DFT results

| Crystal | Space group | Case | Theory | Remark | Result |
|---|---|---|---|---|---|
| wurtzite-phase AlN(0001) layer between two aluminum (110) contacts held at the same potential | - | 8 cation planes thick, fcc Al strained to fit the film, abrupt single-domain model | TASK on r2SCAN+rVV10 geometries | the same calculation in HSE06 missed its lab check | electron barrier height for polarization directed away from the interface 3.17 eV; conduction-band offset from the electrode Fermi level (P toward the interface) 3.27 eV; p-type SBH (polarization away from the interface) 2.83 eV; hole injection barrier at the electrode to which the polarization points 2.73 eV |
| Mo/N-terminated β-Mo2N(001) with adsorbed MoF4 | - | - | detailed balance with unit sticking on optB88-vdW//rev-vdW-DF2 | the same calculation in rev-vdW-DF2 missed its lab check on binding energies | log₁₀ of the desorption rate coefficient in s⁻¹ at 200 °C -36.4; log₁₀ of the desorption rate coefficient in s⁻¹ at 300 °C -26.6; log₁₀ of the desorption rate coefficient in s⁻¹ at 400 °C -19.7 |
| amorphous In-Ga-Zn-O (In:Ga:Zn = 2:1:1) | - | O atom (bonded to 2 In and 1 Ga; 3.20 Å from the defect) at interstitial H (charge +1; as a hydroxyl; nearest metals In at 2.6 Å, Ga at 2.6 Å, In at 2.6 Å, Ga at 2.6 Å and In at 2.9 Å) | HSE06 on r2SCAN geometries | such values missed their lab check; a learned potential made the glass; includes a lasting rearrangement of the glass | ¹⁷O quadrupolar coupling constant C_Q 5.63 MHz |
| *CH3CH2OH → *CH2CH2OH + *H on Ir(111) predosed with fluorine to 11.6 atoms nm⁻² | - | 1.03 nm² cell | harmonic transition-state theory on optB88-vdW//rev-vdW-DF2 | the same calculation in rev-vdW-DF2 missed its lab check on clean surfaces' barriers; any barrier to entering the layer is left out | log10(reaction probability per collision from the gas) at 300 °C, site blocking by the layer ignored 0.0 |
| bare Mo(110) versus β-Si3N4(0001) with 6.0 OH and 6.0 NH per nm² | - | initial uptake of Mo(CO)6 with no inhibitor, precursor at 10 Pa | transition-state theory on optB88-vdW//r2SCAN+rVV10 (no better than guessing on published processes) | r2SCAN+rVV10 missed its lab check on sticking probabilities; first steps on ideal surfaces, not a film's selectivity; the slab has a lower form; this approach missed its lab check on selectivity; uptake on Mo(110) may be too high | log10 of the uptake rate on Mo(110) over that on hydroxylated Si3N4 at 150 °C 13.9; log10 of the uptake rate on Mo(110) over that on hydroxylated Si3N4 at 250 °C 12.0; log10 of the uptake rate on Mo(110) over that on hydroxylated Si3N4 at 350 °C 10.7 |
| amorphous-phase InGaZnO4 | - | Ga atom (bonded to 4 O; 2.47 Å from the defect) at an O vacancy holding two H (charge +2; as one H on metal and a hydroxyl; the missing O was bonded to 1 In, 1 Ga and 1 Zn; nearest metals Zn at 1.9 Å, Ga at 2.0 Å, In at 2.5 Å, Ga at 2.7 Å and Ga at 3.1 Å) | r2SCAN | such values missed their lab check; a learned potential made the glass | ⁷¹Ga NMR quadrupolar coupling parameter C_Q -12.4 MHz; asymmetry parameter of the nuclear quadrupole interaction 0.80 |
| isolated Co atom dissolved in borosilicate glass (B/Si = 4/15) | - | mean over cells' lowest sites | DD-PBE0 on r2SCAN geometries | not checked against measurements; the glass is a bond-switching model | double donor level (+1/+2) above E_v 5.06 eV |
| S/Ni(100) with 8.3 S atoms nm⁻² adsorbed on the originally clean surface | - | reaction 1/2 S2(g) → S(surface), 0.96 nm² cell | r2SCAN+rVV10 | this method missed its lab check | cumulative average reaction energy up to this coverage, starting from zero -3.30 eV; ΔE_r averaged over the coverage interval starting at 4.2 nm⁻² and ending at this coverage -2.83 eV |
| bixbyite indium sesquioxide | Ia-3, cubic | point defect Ru_In, in its lowest form at each charge | DD-r2SCAN | the supercell may bias an open shell's anisotropy; a doubtful electronic state; not checked against measurements | formation energy sensitivity to equibiaxial tensile strain in the (001) plane for the defect with charge 0, ∂E_form/∂ε 58 meV/%; strain derivative of the defect formation energy for uniaxial stress along [110] (tensile strain positive), charge state 0, minimum over defect orientations 15 meV/%; rate of change of the formation energy with uniaxial-stress tensile strain along [110], q = 0, highest value over orientations 25 meV/% |
| bare AlN(10-10) | - | surface N atom (bonded to 3 Al, and to In of the adsorbate; level with the adsorbate-free surface's top heavy atom; one of 2 alike) beside intact adsorbed InMe3, coverage 1.08 per nm² | r2SCAN+rVV10 | partly dissociated, with a bond stretched by over 18%; at best metastable, as a reacted form is lower | shortest N-Al bond distance 1.81 angstrom; longest N–Al bond length 1.92 angstrom; r(N_surf–In_ads) 2.33 angstrom |
| WSi2 | I4/mmm | interstitial O | RPBE | not checked against measurements | formation energy relative to the most stable O site in the extreme W-rich limit, where a native defect has zero formation energy 1.43 eV; formation energy relative to the most stable O site in the extreme Si-rich limit, where a native defect has zero formation energy 3.09 eV; E_f − E_f,min for O sites at mid-range chemical potentials 0.66 eV |
| clean NiSi(010) surface (indexed in Pnma with b as the shortest axis) | - | Cl atom (in Cl2Ge; bonded to Ge) of reacted GeCl4 (split into Cl3Ge (on Ni and Si) and Cl (on Si)), coverage 0.89 per nm² | RPBE ΔSCF on r2SCAN+rVV10 geometries | not checked against measurements; the thin slab distorts; the surface is metastable, as it has a lower form; other products may be lower; a charge-transfer final state, so the main line may lie higher | Cl 2p3/2 BE shift (after adding the work function of the surface without adsorbates, reference: Cl attached to Ge in GeCl4 vapor) -3.11 eV |
| Ta4AlC3 | P63/mmc | r2SCAN structure | r2SCAN + spin-orbit coupling + Boltzmann transport with a constant mean free path | the same calculation in r2SCAN missed its lab check | low-field ordinary Hall constant at 295 K for a field applied along the a direction (positive if hole-like) -7.64 ×10⁻¹⁰ m³/C; initial slope dρ_H/dB of the ordinary Hall resistivity at 295 K for B ∥ c (negative if electron-like) 0.091 ×10⁻¹⁰ m³/C; direction-averaged ordinary low-field Hall coefficient R_H at 295 K (negative for electrons) -5.06 ×10⁻¹⁰ m³/C |
| bare α-Al2O3(0001) | - | C atom (bonded to O and Co; one of 2 alike) of intact adsorbed CoCp(CO)2, coverage 0.73 per nm² | r2SCAN on r2SCAN+rVV10 geometries | - | initial-state Bader charge of C (no core hole) 0.93 e |
| a single Cu adatom on Ru(0001) with Mn in a quarter of its top layer | - | - | RPBE | not checked against measurements; the added element's arrangement is assumed | adatom migration barrier for hopping in the most favourable direction 0.245 eV |
| purple plague (gold dialuminide) | - | r2SCAN structure | PBEsol | - | resistivity–mean free path product, constant-λ approximation 10.1 ×10⁻¹⁶ Ω m² |
| the gas-phase reaction Ru(cymene) + Si(NH2)4 → RuH(NHSi(NH2)3)(cymene) | - | second reactant: a molecular model of an amino group; surface modeled: silicon nitride; cymene: p-cymene | PBE0-D3(BJ)//ωB97X-D3(BJ) (ωB97X-V for some structures) | not checked against measurements; another of the model's groups binds in the highest saddle, which may lie too low | activation enthalpy at 298 K relative to the separated reactants on the triplet surface -9.2 kJ/mol |
| AlMgSi | Pnma, orthorhombic | averaged over orientations, single crystal with fully diffuse surfaces | r2SCAN + a Boltzmann size-effect model | not checked against measurements; its bulk resistivity comes from a calculation that missed its lab check | 295 K resistivity of a square nanowire, 5 nm × 5 nm cross-section 63.7 uOhm cm; 295 K resistivity of a square nanowire, 10 nm × 10 nm cross-section 40.8 uOhm cm; 295 K resistivity of a square nanowire, 20 nm × 20 nm cross-section 29.1 uOhm cm; 295 K resistivity of a square nanowire, 50 nm × 50 nm cross-section 22.2 uOhm cm |
| a free-standing (011) film of 5 cation layers cut from antipolar orthorhombic (Pbca) Hf0.5Zr0.5O2 | - | indexed on a 10.0 × 5.2 × 5.1 Å cell, Hf and Zr in alternate planes, bare | one-shot HSE06 on r2SCAN+rVV10 orbitals and geometries | not checked against measurements; it may have no barrier to the lower form; only metastable; the k-mesh can miss a band edge | ionisation energy I measured to the upper of the slab's two vacuum levels 7.42 eV; IP (surface with the lower vacuum level) 6.85 eV; E_vac − E_CBM at the surface with the higher vacuum level 2.05 eV; electron affinity E_ea of the termination with the lower vacuum energy 1.48 eV; computed bandgap energy (counting any surface states) 5.4 eV |
| amorphous Ga-Zn oxide (Ga:Zn = 1:1) | - | Ga atom (bonded to 5 O; 3.71 Å from the defect) at interstitial H (charge -1; as a hydroxyl; nearest metals Ga at 2.4 Å, Ga at 2.5 Å, Zn at 2.5 Å, Ga at 2.7 Å and Ga at 2.9 Å) | r2SCAN | not checked against measurements; a learned potential made the glass; metals trap two of the electrons, and in HSE06 such forms are almost never as stable as charge +1; includes a lasting rearrangement of the glass; without the cell's charged background, about 0.2 eV higher per unit of positive charge; with the core hole its sign may differ | initial-state Ga 1s binding energy relative to the average for gallium in the defect-free film -0.53 eV; initial-state Ga 1s core-level binding energy shift relative to the same atom in the defect-free structure 0.00 eV |
| HCl on hydroxylated wurtzite-phase ZnO(0001) carrying 5.6 μ-OH groups per nm² | - | coverage 0.92 per nm², reacted: split into Cl (on Zn) and H (on O), 1 Cl-H bond opened | HSE06-D3//r2SCAN+rVV10 | not checked against measurements; the slab has an unscreened polarization field | E_ads for reactive adsorption from the gas phase (negative if exothermic) -2.51 eV |
| Pca2₁ ZrO2 with In on 6.25% and Ta on 6.25% of the cation sites | - | stress-free, one quasi-random Zr28In2Ta2O64 cell | HSE06 on r2SCAN+rVV10 geometries | not checked against measurements | computed bandgap energy (counting any defect levels) 5.3 eV |
| aqueous cleavage of the Si-O bond of Si(CH2NH2)(OH)2-OSiH3 (a cluster model of a low-k film or a silane's monolayer) by HF2⁻ | - | 3 further explicit waters, etchant at 1 mol/L, associative path | ωB97M-V/C-PCM//B3LYP-D4 | this method missed its lab check | ΔG‡(25 °C, largest rise from reactants or any earlier minimum) 43.3 kJ/mol; log10 of the per-bond transition state theory rate in s⁻¹ at 25 °C in 1 M etchant 5.2 |
| wurtzite gallium mononitride | - | point defect F_i, charge 0, spin 1/2, about Cs symmetry, nucleus: F with 1 Ga at 1.87 Å and 1 N at 2.14 Å, part of the defect, 2.14 Å from the atom with the most spin | r2SCAN on HSE06 geometries | this charge is never the stable one; in a test radical the isotropic part was over 25% off the all-electron value | ¹⁹F isotropic hyperfine interaction A_iso 337 MHz; anisotropic ¹⁹F hyperfine constant b (A∥ = a + 2b) 154 MHz |
| rutile TiO2 | - | (100) film clamped to the lattice of IrO2, space group Pnn2, the ideal rutile cell's axes, single domain at 0 K and fixed strain | LDA | the same calculation in r2SCAN+rVV10 missed its lab check; the cell is polar, so this may be a frozen ferroelectric's response; undoped rutile TiO2 comes out much too soft | large-signal ε_r (E ⊥ film plane, ±1 MV/cm) 79.7; field-induced polarization perpendicular to the film at 1 MV/cm 6.97 μC cm⁻²; out-of-plane energy storage density at 1 MV/cm 3.47 J/cm³ |
| amorphous In-Zn mixed oxide with a molar In-to-Zn ratio of 1:1 | - | O atom (neighbours Zn at 2.05 Å (which has 4 O), Zn at 2.07 Å (4 O), In at 2.26 Å (6 O), In at 2.37 Å (6 O); 3.35 Å from the defect) at an O vacancy holding one H (charge -1; as H on metal; the missing O was bonded to 4 In; nearest metals In at 1.9 Å, In at 2.1 Å, In at 2.3 Å, In at 2.6 Å and Zn at 3.1 Å) | LAK ΔSCF on r2SCAN geometries | not checked against measurements; a learned potential made the glass; it may ionize in a larger cell; metals trap two of the electrons, and in HSE06 such forms are almost never as stable as charge +1; without the cell's charged background, about 0.2 eV higher per unit of positive charge | oxygen 1s core-level binding energy minus its mean value in the film without defects -0.74 eV |
| reaction Co(tmeda)Cl2* + Si* → Co(tmeda)Cl* + SiCl* on Si-terminated CoSi2(111) | - | tmeda: tetramethylethylenediamine | harmonic transition-state theory on rev-vdW-DF2 | this method missed its lab check on barriers; only an estimate, as no saddle converged | log10(k_f/s⁻¹) at 200 °C, per site at unit coverages 8.0; log10(k_f/s⁻¹) at 300 °C, per site at unit coverages 8.4; log10(k_f/s⁻¹) at 400 °C, per site at unit coverages 8.8; log10 of the site-normalized backward rate constant in s⁻¹ at unit coverages, 300 °C 0.4 |
| a single Rh adatom at a B step (with a triangular microfacet), with Bi in every second site of its edge, of Rh(111) | - | - | r2SCAN+rVV10 | this method missed its lab check on barriers; the slab's magnetism may be an artefact; the added element's arrangement is assumed | terrace hopping barrier, upper terrace 0.172 eV |
| the reaction SiHF2* → SiHF* + F* on Si-terminated NiSi2(111) | - | - | harmonic transition-state theory on optB88-vdW//rev-vdW-DF2 | the same calculation in rev-vdW-DF2 missed its lab check on barriers | decadic logarithm of the forward rate coefficient in s⁻¹ at 200 °C 1.9; decadic logarithm of the forward rate coefficient in s⁻¹ at 300 °C 3.6; decadic logarithm of the forward rate coefficient in s⁻¹ at 400 °C 4.9; log10 of the site-normalized backward rate constant in s⁻¹ at unit coverages, 300 °C 4.9 |
| otherwise H-passivated 4H-SiC (0001) surface | - | reaction CH3* + H* → CH4(g) (recombinative desorption) at two neighbouring top atoms (Si-CH3 and Si-H), 0.98 nm² cell | r2SCAN+rVV10 | its k-points omit Γ, so the gap may be too wide | highest occupied level of the slab relative to the vacuum level before the reaction -5.99 eV; lowest unoccupied energy level of the starting slab with respect to vacuum -2.84 eV; position of the slab's highest filled level on the vacuum scale following the reaction and release of any volatile product -5.28 eV |
| gaseous FeBr2(CO) | - | name: dibromo(carbonyl)iron | binary-encounter-Bethe (BEB) theory on Hartree-Fock orbitals with an ωB97M-V threshold | not checked against measurements; its ionization threshold is unsure; Hartree-Fock's electronic state may differ from DFT's | peak value of the total electron ionisation cross-section Q_ion 13.4 Å²; electron energy at the ionization cross section maximum 69 eV |
| amorphous In-Ga-Zn-O (In:Ga:Zn = 3:2:1) | - | In atom (bonded to 5 O; 2.56 Å from the defect) at an O vacancy holding one H (charge +1; as H on metal; the missing O was bonded to 2 In and 2 Ga; nearest metals In at 2.0 Å, Ga at 2.3 Å, In at 2.3 Å, Ga at 2.4 Å and In at 2.9 Å) | LAK on r2SCAN geometries | such values missed their lab check, which had only other elements; a learned potential made the glass | QCC C_Q for In-115 70 MHz |